Simulation summary

* La3Cu2Sn4 [C2/m], -2% biaxial strain in the (100) plane: PET-OMAD-S (machine-learned potential) mean in-plane stress, positive in tension -1.442 GPa
* Pd5PbAs [#123], -2.4% biaxial strain in the (001) plane, other dimensions held: r2SCAN mean in-plane stress, positive in tension -9.437 GPa
* ScMnPt2 [P4/mmm], -3.6% biaxial strain in the (001) plane, other dimensions held: PBEsol mean in-plane stress, positive in tension -16.86 GPa
* CsCrTe2 [#160], -0.5% biaxial strain in the (0001) plane: PBEsol mean in-plane stress, positive in tension -0.362 GPa
* Co2Pt [#164], +1% biaxial strain in the (0001) plane: PBEsol mean in-plane stress, positive in tension 4.890 GPa
* MgCoNi3O8 [#166], +1.5% biaxial strain in the (11-20) plane: HSE06 mean in-plane stress, positive in tension 2.818 GPa
* Sc5Ge3 [P63/mcm], +3% biaxial strain in the (0001) plane: r2SCAN mean in-plane stress, positive in tension 6.468 GPa
* L12 PtCo3, -1.6% biaxial strain in the (110) plane: PBEsol mean in-plane stress, positive in tension -8.102 GPa
* L12-ordered Au3Cu, +1% biaxial strain in the (111) plane: r2SCAN mean in-plane stress, positive in tension 1.448 GPa
* LiYbAg2Sb2 [P-3m1], -1.5% biaxial strain in the (0001) plane: r2SCAN mean in-plane stress, positive in tension -1.764 GPa
* ordered Ta0.1Nb0.9 [#123], -1% biaxial strain in the (001) plane: r2SCAN mean in-plane stress, positive in tension -2.141 GPa
* CoAg [#166], +1.6% biaxial strain in the (0001) plane: r2SCAN mean in-plane stress, positive in tension 4.997 GPa
* Cd5HgS3TeSe2 [Cm], -2.4% biaxial strain in the (001) plane, other dimensions held: r2SCAN mean in-plane stress, positive in tension -3.082 GPa
* barium chromate(V) [#166], +2.25% biaxial strain in the (10-10) plane: r2SCAN mean in-plane stress, positive in tension 2.478 GPa
* HgAsSb [P3m1], -1% biaxial strain in the (0001) plane: HSE06 mean in-plane stress, positive in tension -0.927 GPa
* indium bismuthide [#129], -1.2% biaxial strain in the (100) plane: PBEsol mean in-plane stress, positive in tension -0.641 GPa
* Ni2GeSi [P4/nmm], -3% biaxial strain in the (001) plane: r2SCAN mean in-plane stress, positive in tension -8.905 GPa
* Cu4AlGa2BS8 [#5], -1.5% biaxial strain in the (001) plane: PBEsol mean in-plane stress, positive in tension -2.687 GPa
* sodium chloride [#160], +3% biaxial strain in the (11-20) plane, other dimensions held: PET-OMat-S+D3(BJ) (machine-learned potential) mean in-plane stress, positive in tension 0.982 GPa
* Li4OBr2 [#139], +2% biaxial strain in the (110) plane: r²SCAN-L mean in-plane stress, positive in tension 1.467 GPa
* Sr2Zn3Ga4Si [#115], -0.8% biaxial strain in the (001) plane: PBEsol mean in-plane stress, positive in tension -0.772 GPa
* HfZrNi2Au [Cmmm], +2% biaxial strain in the (001) plane, other dimensions held: r2SCAN mean in-plane stress, positive in tension 6.844 GPa
* C6Cl4O2 [#14], +1.5% biaxial strain in the (001) plane: CHGNet 0.3.0+D3(BJ) (machine-learned potential) (remark: doubtful: it relaxed to a cell whose proportions differ from the given one's by over 8%) mean in-plane stress, positive in tension 0.146 GPa
* YbScRh2Te2 [#115], +1% biaxial strain in the (001) plane, other dimensions held: r2SCAN mean in-plane stress, positive in tension 2.255 GPa
* 27H-silicon carbide [#156], +1% biaxial strain in the (0001) plane, other dimensions held: r2SCAN mean in-plane stress, positive in tension 6.051 GPa
* MnPd2In [#225], +1% biaxial strain in the (001) plane: r2SCAN mean in-plane stress, positive in tension 0.606 GPa
* ordered Sr0.5Ca0.5Pt2Sb2 [#99], +4.5% biaxial strain in the (001) plane: PBEsol mean in-plane stress, positive in tension 3.415 GPa
* AgCu2In5 [#8], -2.4% biaxial strain in the (001) plane: PBEsol mean in-plane stress, positive in tension -1.756 GPa
* CaSb [P63/mmc], +3% biaxial strain in the (0001) plane: HSE06 mean in-plane stress, positive in tension 2.391 GPa
* Mg3Pd4Ga2 [#164], +2.4% biaxial strain in the (0001) plane, other dimensions held: HSE12 mean in-plane stress, positive in tension 5.614 GPa
* ordered Ga0.5Al0.5Bi [#25], -1.5% biaxial strain in the (001) plane: BEEF-vdW mean in-plane stress, positive in tension -0.822 GPa
* CsSrCO3F [#187], -3% biaxial strain in the (11-20) plane: PBEsol mean in-plane stress, positive in tension -3.211 GPa